Task: estimate the DFT-r2SCAN result for the neutral C vacancy (VC) (next to 4 Nb and 2 Ti) in C2N6Nb3Ti5 in Pm (32 atoms per supercell, pure elements as reference).
Answer: defect formation energy 0.80 eV

Q: What does DFT-PBEsol give for neutral antisite Hf on the Rh sublattice (HfRh) in HfIrRhSc in F-43m (32 atoms per supercell, pure elements as reference)?
A: The defect formation energy is 2.82 eV.

Task: estimate the MACE-MPA-0 (machine-learned potential) result for the neutral S vacancy (VS) in O2Pu2S in P-3m1 (30 atoms per supercell, pure elements as reference).
Answer: defect formation energy 3.50 eV

Q: What does DFT-HSE06 give for the neutral Ti vacancy (VTi) (site 3 of 3) in C2HfSi2Ti3 in Pm (32 atoms per supercell, pure elements as reference) (remark: doubtful: it includes the strain energy of another functional's geometry)?
A: The defect formation energy is 4.55 eV.

Q: What does MS-PBEl give for the neutral Ti self-interstitial (Ti_i) in Co3Ti7 in P63mc (40-atom supercell, Ti-rich conditions) (remark: doubtful: it includes the strain energy of another functional's geometry)?
A: The defect formation energy is 1.56 eV.

Task: estimate the MACE-MPA-0 (machine-learned potential) result for neutral antisite Cu on the Al sublattice (CuAl) (next to 11 Al, 2 Cu and 2 Ru) in Al8Cu2IrRu in C222 (36 atoms per supercell, pure elements as reference).
Answer: defect formation energy 1.04 eV

Q: What does SevenNet-l3i5 (machine-learned potential) give for a neutral Ge vacancy (site 14 of 15) in SnGe15 in R3m (48-atom cell, Sn-rich)?
A: The defect formation energy is 1.66 eV.

Task: estimate the DFT-r2SCAN result for the neutral S vacancy (Vac_S) (next to 1 Mo and 2 Nb) in a sheet of MoNbS6V (27 atoms per supercell, pure elements as reference).
Answer: defect formation energy 2.93 eV

Task: estimate the DFT-r2SCAN result for the neutral Te vacancy (VTe) (site 2 of 2) in BiIn4Te3 in I4/mmm (32 atoms per supercell, pure elements as reference).
Answer: defect formation energy 1.67 eV

Task: estimate the MS1 result for the neutral O vacancy (VO) (site 2 of 3) in Fe2KLaO6 in P4/mmm (40 atoms per supercell, pure elements as reference) (remark: doubtful: it includes the strain energy of another functional's geometry).
Answer: defect formation energy 1.58 eV

Task: estimate the DFT-r2SCAN result for a neutral Mg-on-S antisite in NaMgSO4F in C2/c (32-atom cell, from the pure elements).
Answer: defect formation energy 6.45 eV

Task: estimate the AM05 result for the neutral As vacancy (VAs) (site 6 of 6) in Al3As6Ga5Sb2 in Pm (32 atoms per supercell, pure elements as reference) (remark: doubtful: it includes the strain energy of another functional's geometry).
Answer: defect formation energy 3.18 eV

Q: What does DFT-r2SCAN give for a neutral Se vacancy in Pd3Se2 in R32 (45-atom cell, Pd-rich)?
A: The defect formation energy is 1.95 eV.

Task: estimate the MACE-MPA-0 (machine-learned potential) result for the neutral Zn vacancy (VZn) in ordered Mg0.5Zn0.5O in P3m1 (36 atoms per supercell, pure elements as reference).
Answer: defect formation energy 4.13 eV

Q: What does DFT-r2SCAN give for neutral antisite Pd on the Sc sublattice (PdSc) in Mg2PdSc2 in I4/mmm (25 atoms per supercell, pure elements as reference)?
A: The defect formation energy is -0.56 eV.

Task: estimate the DFT-PBEsol result for the neutral S vacancy (VS) (next to 1 Al, 1 Ga and 1 In) in AlGa2InS6 in C2/c (40 atoms per supercell, pure elements as reference).
Answer: defect formation energy 2.00 eV

Q: What does DFT-PBEsol give for the neutral Rh vacancy (VRh) in Ca2GeRhSn in C2/m (30 atoms per supercell, pure elements as reference)?
A: The defect formation energy is 2.12 eV.

Task: estimate the DFT-r2SCAN result for a neutral interstitial C atom (C_i) in CoHfSi2Zr in C2/m (30 atoms per supercell, pure elements as reference).
Answer: defect formation energy 0.93 eV

Q: What does DFT-r2SCAN give for a neutral Ca vacancy (3-fold site) in Ca2S in R-3m (24-atom cell, Ca-rich)?
A: The defect formation energy is 1.69 eV.

Task: estimate the DFT-r2SCAN result for neutral antisite W on the Ru sublattice (WRu) (next to 2 Mo, 8 Ru and 2 W) in ordered W0.25Mo0.75Ru3 in P-6m2 (48 atoms per supercell, pure elements as reference).
Answer: defect formation energy 0.56 eV

Q: What does DFT-PBEsol give for a neutral Mo vacancy in Ta3W2Mo in Pm (36-atom cell, from the pure elements)?
A: The defect formation energy is 4.10 eV.

Task: estimate the AM05 result for the neutral Cu vacancy (VCu) (site 2 of 2) in Al2CuY in C2/m (36 atoms per supercell, pure elements as reference) (remark: doubtful: it includes the strain energy of another functional's geometry).
Answer: defect formation energy 1.16 eV

Q: What does DFT-HSE06 give for the neutral Ti self-interstitial (Ti_i) in GeTi2 in P4/nmm (24-atom supercell, Ti-rich conditions) (remark: doubtful: it includes the strain energy of another functional's geometry)?
A: The defect formation energy is 3.29 eV.

Q: What does DFT-r2SCAN give for neutral antisite Pt on the Th sublattice (PtTh) in InPtTh in P-62m (27 atoms per supercell, pure elements as reference)?
A: The defect formation energy is 2.31 eV.